Simulation summary

Calculations on InLa3O6 in Cmc2_1, #36 with r²SCAN (on a learned potential's structures, which DFT didn't relax again where its forces were small, with any size correction from that potential's own relaxations) yield a migration barrier Em for 3D O diffusion by the vacancy mechanism of 1.01 eV.